DFT results

Task: estimate the PBE0-D3(BJ) result for the gas-phase reaction GeCl4 + NH3 → GeCl3(NH2) + HCl (remark: not checked against measurements; the barrier from the reactants' complex may be much higher).
Answer: ΔH‡ (298 K), one step, relative to separated reactants 58.5 kJ mol⁻¹ and activation entropy ΔS‡ at 298 K and 1 bar, elementary step, referenced to the isolated reactants -141 J/(mol K)

Task: estimate the CCSD(T)//ωB97X-D3(BJ) result for the gas-phase reaction CH3C(O)OH + cyclo[OSiH2OSiH2OSiH2] → CH3C(O)OSiH2OSiH2OSiH2OH (second reactant: a molecular model of a siloxane ring of three Si; surface modeled: silica) (remark: not checked against measurements).
Answer: H(TS) − H(separated reactants) at 298 K on the singlet (S = 0) surface 56.2 kJ mol⁻¹